Simulation summary

With HSE06 hybrid DFT, we obtain for polar o-phase HfO₂ with Zr replacing 25% of the cations plane by plane, in adjacent cation planes normal to its a axis (stress-free, Hf24Zr8O64 cell) (remark: not checked against measurements) an orientationally averaged ε∞ of 4.49.